Calculated properties

Calculations on Cu8Zn2Al (C2/m) with DFT-r2SCAN yield an unscreened Drude plasma frequency ħω_p of 8.33 eV, a smallest eigenvalue of the unscreened plasma frequency tensor of 7.84 eV, a lowest plasmon excitation energy of 12.17 eV, a plasmonic FOM (−Re ε/Im ε) at 633 nm of 5.8, a percentage of solar radiation absorbed by an opaque slab of 18 % and a visible light transmittance of a 10 nm film of 56 %.

With DFT-HSE06, we obtain for Cs2ReBr4Cl2 (C2/m) a theoretical VBM–CBM gap of 2.89 eV.

With DFT-r2SCAN, we obtain for LaY2MgN (P4/mmm) a reflectivity for light of wavelength 450 nm of 45 %, a reflectivity for light of wavelength 550 nm of 58 %, a reflectivity for light of wavelength 633 nm of 48 % and a reflectivity for light of wavelength 650 nm of 48 %.

With DFT-r2SCAN, we obtain for LaPtGeSi2 (I4mm) an interband contribution to ε_2 at 0.5 eV of 30, an interband contribution to ε_2 at 0.75 eV of 36, an interband contribution to ε_2 at 1 eV of 22, an interband contribution to ε_2 at 1.25 eV of 20, an interband contribution to ε_2 at 1.5 eV of 24 and an interband contribution to ε_2 at 2 eV of 24.

Calculations on ZrTi3Au4 (P4mm) with DFT-r2SCAN yield an average Bader charge of Zr of 1.06 e, an average Bader charge of Ti of 1.02 e and an average Bader charge of Au of -1.03 e.

With DFT-r2SCAN, we obtain for SrNi2Si2 (Fddd) a magnitude of e²qQ/h at the Ni site of 3.02 MHz, a highest NQR transition frequency for Ni of 1.52 MHz, a principal component of the electric field gradient at the silicon site of 5.31 ×10²¹ V/m² and an asymmetry parameter η of the Si EFG tensor of 0.38.

Calculations on K2Ag2SnS4 (P2/c) with r2SCAN+rVV10 yield a n(Sn 5p) per atom summed over filled states of 2.0, a n(S 3p) per atom summed over filled states of 4.9 and a DOS-weighted average of E − E_VBM over occupied S 3p states of -2.21 eV.

Calculations on CsRb2CdF5 (Immm) with DFT-r2SCAN yield a hole effective mass along the a axis of 0.68 mₑ.